Calculated properties

When the reaction Ge-Ge + H2 → Ge-H + H-Ge of one molecule with one Ge-Ge bond in GeSe in the amorphous state (at one 2.5 Å bond picked for a low product, with the attacked Ge bonded to 3 Se and 1 Ge, and the leaving Ge to 4 Ge at angles of 82°, 107° and 112° to the bond) is calculated with r2SCAN+rVV10 (remark: this method missed its lab check on reaction energies; a learned potential made the glass), the ΔrG at 25 °C and gas partial pressures of 1 bar each is 0.65 eV, the ΔrG at 400 °C and gas partial pressures of 1 bar each is 1.13 eV and the ΔrG at 900 °C and gas partial pressures of 1 bar each is 1.75 eV.
When the reaction Ge-Se + HCl → Ge-Cl + H-Se of one molecule with one Ge-Se bond in amorphous GeSe2 (at one 2.44 Å bond picked for a low transition state, with the attacked Ge bonded to 2 Se, and the leaving Se to 2 Ge at an angle of 94° to the bond) is calculated with r2SCAN+rVV10 (remark: this method missed its lab check on reaction energies; a learned potential made the glass; the attacked bond doesn't fully break), the ΔrG at 25 °C and gas partial pressures of 1 bar each is 0.34 eV, the ΔrG at 400 °C and gas partial pressures of 1 bar each is 0.84 eV and the ΔrG at 900 °C and gas partial pressures of 1 bar each is 1.47 eV.